Simulation summary

Q: What does ωB97M-V/SMD//B3LYP-D4 give for the second transition state of the Si-N bond-breaking wet-etch reaction of Si(NH2)2(OH)-NHSiH3 (SiN_x cluster model) with aqueous HF2⁻ (no further explicit waters, etchant at 1 mol/L, associative path; at this point: H transfer)?
A: The Wiberg bond index of the Si–N bond to the leaving group is 0.66, the intrinsic atomic orbital partial charge on the central silicon atom is 1.76 e and the intrinsic atomic orbital (IAO) charge of the departing nitrogen is -1.19 e.